Within r2SCAN with HSE06 band edges, H at an interstitial site (H$_{\mathrm{i}}$) in LiAsF$_6$ (space group R$\bar{3}$, rhombohedral) is found to have a spectral width of the emission at T = 300 K (h⁺ capture, initial q = 0) of 0.98 eV. Within r2SCAN with HSE06 band edges, a N monovacancy (V$_{\mathrm{N}}$) in Hf$_2$ON$_2$ (space group P1, triclinic) (Wyckoff site 1a, x = 0.74, y = 0.49, z = 0.95) is found to have a PL FWHM (300 K, electron capture, initial charge +3) of 0.51 eV. Eu on Sc's site in calcite-type ScBO3 (space group R-3c) was studied in r2SCAN with HSE06 band edges, where its spectral width of the emission at T = 300 K (h⁺ capture, initial q = -1) equals 0.61 eV. Within r2SCAN with HSE06 band edges, Co on Ti's site in Sr6TiO8 (space group Fm-3m) (remark: further charges may be stable) is found to have a spectral width of the emission at T = 300 K (h⁺ capture, initial q = -2) of 0.62 eV. Interstitial S (S$_{\mathrm{i}}$) in Sb$_4$Se$_3$S$_3$ (space group Pmc2$_1$, orthorhombic) was studied in r2SCAN+rVV10 with HSE06 band edges, where its PL FWHM (300 K, electron capture, initial charge +2) equals 0.24 eV. N at the O position (N$_{\mathrm{O}}$) in Sc$_6$WO$_{12}$ (space group R$\bar{3}$, rhombohedral) (site (0.02, 0.18, 0.88), multiplicity 18, Wyckoff letter f) was studied in r2SCAN with HSE06 band edges (remark: further charges may be stable), where its PL FWHM (300 K, electron capture, initial charge 0) equals 0.78 eV. Within HSE06, N at the Se position (N$_{\mathrm{Se}}$) in gamma-InSe (space group R3m, rhombohedral) (Wyckoff site 3a, x = 0, y = 0, z = 0.28) is found to have a PL FWHM (300 K, electron capture, initial charge 0) of 0.24 eV. Si at the Al position (Si$_{\mathrm{Al}}$) in tialite (Al$_2$TiO$_5$) was studied in r2SCAN with HSE06 band edges (remark: further charges may be stable), where its spectral width of the emission at T = 300 K (h⁺ capture, initial q = 0) equals 0.68 eV.